According to r2SCAN+rVV10 with HSE06 band edges, a Na-on-Cs antisite in double perovskite Cl6Cs2ErNa has a number of unpaired electrons in the 0 charge state of 0.00 and a number of unpaired electrons in the -1 charge state of 1.
According to r2SCAN with HSE06 band edges, a vacancy on the W sublattice in CuInO8W2 (C2/c, monoclinic) (remark: further charges may be stable) has a number of unpaired electrons in the -4 charge state of 2, a number of unpaired electrons in the -5 charge state of 1 and a number of unpaired electrons in the -6 charge state of 0.00.
At the r2SCAN with HSE06 band edges level, O substituting for P in Ca4GeP4 (P4_2/nmc, tetragonal) shows a number of unpaired electrons in the +1 charge state of 0.00, a number of unpaired electrons in the 0 charge state of 1 and a number of unpaired electrons in the -1 charge state of 0.00.
At the r2SCAN with HSE06 band edges level, B on Si's site in MgAl2SiN4 (I-42m) (remark: further charges may be stable) shows a number of unpaired electrons in the 0 charge state of 1 and a number of unpaired electrons in the -1 charge state of 0.00.